DFT results

Q: What does PBE give for the (11-20) LiCuPb surface (P63/mmc, #194) (4.7 Å thick film)?
A: The average nearest-neighbour interatomic distance is 2.707 Å, the slab thickness between the outermost nuclei is 2.725 Å and the min. internuclear distance is 2.657 Å.

Q: What does PBE give for TiWGe2Si2 (C2, #5) (remark: doubtful: it includes the strain energy of another functional's geometry)?
A: The ΔHf is -0.24 eV/atom.

Q: What does MACE-MPA-0 (machine-learned potential) give for WMoSi4 (C2/m)?
A: The B0 is 278 GPa.

Task: estimate the MACE-MPA-0 (machine-learned potential) result for the (001) rock-salt YAs surface (Fm-3m, #225) (14.6 Å thick film).
Answer: surface energy γ 0.73 J/m^2

Q: What does PBE give for Mg on the Li site (MgLi) in LiPd7 (Fm-3m, #225) (1 out of 4) (remark: doubtful)?
A: The density of states N(E) averaged over approximately EF ± 0.4 eV is 1.132 states/eV per atom.

Task: estimate the PBE result for cubic SrTiO3 (Pm-3m).
Answer: average electronic part of the relative permittivity 6.333, static refractive index n(0) averaged over directions 2.517 and ne − no 0.000
Experiment gives it an electronic permittivity of 6.2 (square of refractive index) and a refractive index of 2.41 (cubic, mean index). Experiment gives SrTiO3 (phase not stated) a size of the birefringence of 0.001 (single crystal, 99% 18O-substituted, ferroelectric, approximate low-temperature maximum, zero field, rotating analyzer).

Task: estimate the PBEsol result for In substituting for Ge in GeSi5 (P-3m1) (1 in 8) (remark: doubtful: the moment doesn't fit the electron count, so bands are partly filled on this k-mesh).
Answer: total spin magnetic moment of the cell 0.556 μ_B and maximum local spin moment 0.042 μ_B

Task: estimate the r²SCAN result for P on the O site (PO) (next to 1 Ti) in HfTiO4 (P21/m, #11) (1 out of 32).
Answer: total spin magnetic moment of the cell 1 μ_B and maximum local spin moment 0.159 μ_B

Task: estimate the r²SCAN result for rock-salt YS.
Answer: ΔHf -2.29 eV/atom

Task: estimate the MS2 result for Te substituting for As in a sheet of As (1 in 32) (remark: doubtful).
Answer: total spin magnetic moment of the cell 0.992 μ_B

Task: estimate the RPBE+D3 result for the (010) In2Al2N3P surface (Cm, #8) (7.0 Å thick film).
Answer: VBM depth below vacuum 5.27 eV

Task: estimate the PBE result for CaSeO4 (I41/a).
Answer: static k value 11.4

Q: What does PET-MAD-S 1.6 (machine-learned potential) give for a Pb substitutional (PbMo) in body-centered cubic Mo (1 out of 32)?
A: The ΔE_sub is 1.95 eV.

Q: What does PBEsol give for the (10-10) surface of AgPd2AuSn2 (P-3m1) (4.0 Å film)?
A: The density of states N(E) averaged over approximately EF ± 0.2 eV is 0.481 states/eV per atom.

Task: estimate the r²SCAN result for the (11-20) TaNbC2 surface (P-6m2, #187) (3.7 Å thick film).
Answer: surface energy γ 2.29 J/m^2

Q: What does PBE give for Au on the Pt site (AuPt) in PtBi2 (P31m, #157) (1 out of 9) (remark: doubtful: the average over energy may be far from the value at the Fermi level itself, and can even change the other way)?
A: The density of states N(E) averaged over approximately EF ± 0.4 eV is 0.441 states/eV per atom.

Q: What does r²SCAN give for the (11-20) Pt2NiCuAl5 surface (P3m1, #156) (4.0 Å thick film)?
A: The density of states N(E) averaged over approximately EF ± 0.2 eV is 0.508 states/eV per atom.

Task: estimate the LDA result for Hf3ZrN4 (I4/mmm, #139).
Answer: density of states N(E) averaged over approximately EF ± 0.4 eV 0.316 states/eV per atom

Task: estimate the PET-OMat-S (machine-learned potential) result for a neutral vacant Hf site (VHf) in Hf3InN4 (Pm-3m, #221) (relative to the pure elements, supercell of 32 atoms).
Answer: energy of formation 1.90 eV

Q: What does LDA give for an isolated sheet of TaMo3Se8 (Cm, #8) (number of layers: 1)?
A: The density of states N(E) averaged over approximately EF ± 0.2 eV is 0.419 states/eV per atom.

Task: estimate the PBEsol result for VReSi4 (C2/m, #12).
Answer: ΔHf -0.54 eV/atom

Q: What does PBE0@PBE give for an isolated sheet of Ge2AsP (Cm, #8) (2-layer slab)?
A: The theoretical minimum direct band gap is 2.086 eV.

Q: What does MACE-MPA-0 (machine-learned potential) give for Ta on the Zr site (TaZr) (site 1 of 2) in HfZr3O8 (I-42m, #121) (1 out of 12)?
A: The ΔE_sub is 1.17 eV.

Q: What does PBE give for the (110) tetragonal WSi2 surface (13.7 Å thick film)?
A: The average nearest-neighbour interatomic distance is 2.556 Å, the slab thickness between the outermost nuclei is 11.51 Å and the min. internuclear distance is 2.507 Å.